First-principles data

1. Ta3Te5 (C2/m): r²SCAN+rVV10 V/N 26 Å³ per atom
2. MgAlSb (R-3m): r²SCAN+rVV10 formation enthalpy -0.2 eV/atom
3. (3 1 2) Ni2La5 surface (C2/c), NSP calculation: r2SCAN vacuum work function 2.7 eV
4. Pd3Lu2S6 (Im-3m): HSE06 with spin-orbit coupling difference between the direct and fundamental band gaps (HSE06+SOC) 0.00 eV, HSE06 band gap reduction due to spin-orbit coupling 0.06 eV
5. Ni4SiB (P4/nbm): r2SCAN formation enthalpy -0.3 eV/atom
6. MgY2O4 (P-3m1): r2SCAN mass density 4.89 g/cm^3, energy above the convex hull of competing phases 70 meV per atom, atomisation energy per atom 6.59 eV/atom
7. RuFeSr2O6 (P21/c): r²SCAN+U formation enthalpy -2.3 eV/atom
8. Ru8CrTi3Zr12O4 (R-3m): r2SCAN mass density 8.06 g/cm^3, energy above the convex hull of competing phases 60 meV per atom, atomisation energy per atom 6.49 eV/atom, density of states at the Fermi energy 0.61 per eV per atom
9. BeMg2Si3N6 (P1): r2SCAN V/N 10 Å³ per atom
10. V3SeF7 (C2/c): r²SCAN+U magnetization M 0.0 Bohr magnetons per atom
11. LiCaAs (P4/nmm): r2SCAN magnetization M 0.0 Bohr magnetons per atom
12. TiCaAs2 (R-3m): r2SCAN V/N 21 Å³ per atom
13. NiNb2N4 (Immm): r2SCAN mass density 4.96 g/cm^3, energy above the convex hull of competing phases 282 meV per atom, atomisation energy per atom 5.78 eV/atom
14. sodium tungstate (P63/mmc): r²SCANh magnetization M 0.0 Bohr magnetons per atom
15. Ti4N (Cmmm): r2SCAN mass density 4.68 g/cm^3, energy above the convex hull of competing phases 32 meV per atom, atomisation energy per atom 5.55 eV/atom, density of states at the Fermi energy 0.51 per eV per atom
16. (1 0 0) Ni3CoSi8 surface (Pm-3m), NSP calculation: r2SCAN vacuum work function 4.6 eV